Computed values

Compound, Symmetry, Method, Remark, Formation energy referenced to the Fm-3m phases of MgO and ZnO [meV atom⁻¹]
MgZn3O4, Pm-3m, PBEsol, doubtful: it includes the strain energy of another functional's geometry, -7.324